DFT results

| Formula | Space group | Theory | Mean Li half-cell voltage on discharge to 0.05 V [V] | Capacity for lithium uptake on discharge to 0.05 V [mAh/g] | Volumetric change when discharged against lithium to a 0.05 V cut-off [%] |
|---|---|---|---|---|---|
| Cu5S4 | No. 121 | r2SCAN meta-GGA | 1.52 | 631 | 92 |
| Se5Zr | No. 63 | r²SCAN+rVV10 | 1.63 | 551 | 83 |
| klockmannite cupric selenide | No. 194 | r2SCAN meta-GGA | 1.58 | 470 | 86 |
| CuNbO3 | No. 12 | r2SCAN meta-GGA | 1.08 | 852 | 59 |
| O6Sc3Ti | No. 146 | r2SCAN meta-GGA | 0.71 | 288 | 22 |
| Cu3Se4Ti | No. 215 | r2SCAN meta-GGA | 1.56 | 387 | 49 |
| umangite (Cu3Se2) | - | r2SCAN meta-GGA | 1.42 | 423 | 93 |